Compound  Space group  Theory  Result
EuSc₂O₄  Fd3̄m, no. 227  r²SCAN  minimum Sc–O interatomic distance 2.14 Å; minimum Eu–O interatomic distance 2.30 Å
Y₂Au₅Ga₃  Cmc2₁, no. 36  r²SCAN  minimum Au–Ga interatomic distance 2.55 Å; minimum Y–Au interatomic distance 3.04 Å; minimum Y–Ga interatomic distance 3.05 Å
Rb₂CePd₃F₁₂  R3̄m, no. 166  r²SCAN  minimum Pd–F interatomic distance 1.98 Å; minimum Ce–F interatomic distance 2.15 Å; minimum Rb–F interatomic distance 2.98 Å
Fr₃PtO₄  I4/mmm, no. 139  r²SCAN  minimum Pt–O interatomic distance 1.89 Å; minimum Fr–O interatomic distance 3.05 Å